Calculations on ScZrZn (space group Cmcm) with DFT-r2SCAN yield a Zr quadrupolar coupling constant C_Q (absolute value) of 12.4 MHz, a frequency of the uppermost Zr NQR line of 3.71 MHz, a Zn-site V_zz of 7.49 ×10²¹ V/m², a η_Q(Zn) of 0.02, a Zn quadrupolar coupling constant C_Q (absolute value) of 22.1 MHz and a frequency of the uppermost Zn NQR line of 6.63 MHz.
Calculations on NbClF8 (space group Pcca) with r²SCAN+rVV10 yield a Cl quadrupolar coupling constant C_Q (absolute value) of 155 MHz and a frequency of the uppermost Cl NQR line of 78.0 MHz.
Calculations on HfTiN (space group P3m1) with DFT-r2SCAN yield a Ti quadrupolar coupling constant C_Q (absolute value) of 8.99 MHz, a frequency of the uppermost Ti NQR line of 1.93 MHz, a N-site V_zz of -0.16 ×10²¹ V/m², a η_Q(N) of 0.00, a N quadrupolar coupling constant C_Q (absolute value) of 0.081 MHz and a frequency of the uppermost N NQR line of 0.061 MHz.
With DFT-r2SCAN, we obtain for InPd3Sn4Sr2 (space group P-4m2, no. 115) an In quadrupolar coupling constant C_Q (absolute value) of 105 MHz and a frequency of the uppermost In NQR line of 17.5 MHz.
With DFT-r2SCAN, we obtain for Ga2InSn2 (space group P4/mbm, no. 127) a Ga quadrupolar coupling constant C_Q (absolute value) of 10.3 MHz, a frequency of the uppermost Ga NQR line of 5.21 MHz, a Sn-site V_zz of 6.58 ×10²¹ V/m² and a η_Q(Sn) of 0.33.
Calculations on O6TiZr2 (space group P42/mnm, no. 136) with DFT-r2SCAN yield a Ti quadrupolar coupling constant C_Q (absolute value) of 13.2 MHz and a frequency of the uppermost Ti NQR line of 2.84 MHz.
With DFT-r2SCAN, we obtain for Sr2Pt4GeAs3 (space group P-4m2) a Ge quadrupolar coupling constant C_Q (absolute value) of 41.7 MHz and a frequency of the uppermost Ge NQR line of 6.95 MHz.
Calculations on Hf2AsPS2 (space group Imm2) with DFT-r2SCAN yield an As quadrupolar coupling constant C_Q (absolute value) of 143 MHz, a frequency of the uppermost As NQR line of 75.6 MHz, a P-site V_zz of 8.72 ×10²¹ V/m², a η_Q(P) of 0.34, a S-site V_zz of -1.84 ×10²¹ V/m² and a η_Q(S) of 0.52.
Calculations on BEuNaO3 (space group C2/m, no. 12) with DFT-r2SCAN yield a B quadrupolar coupling constant C_Q (absolute value) of 2.56 MHz and a frequency of the uppermost B NQR line of 1.28 MHz.
Calculations on Pd6ZnIn (space group P4/mmm) with DFT-r2SCAN yield an In quadrupolar coupling constant C_Q (absolute value) of 20.9 MHz and a frequency of the uppermost In NQR line of 3.48 MHz.
Calculations on AsCuF7 (space group Imma, no. 74) with DFT-r2SCAN yield an As quadrupolar coupling constant C_Q (absolute value) of 66.3 MHz and a frequency of the uppermost As NQR line of 33.2 MHz.
Calculations on BaCu2Si2 (space group I4/mmm, no. 139) with DFT-r2SCAN yield a Cu quadrupolar coupling constant C_Q (absolute value) of 1.08 MHz, a frequency of the uppermost Cu NQR line of 0.539 MHz, a Si-site V_zz of 2.56 ×10²¹ V/m² and a η_Q(Si) of 0.00.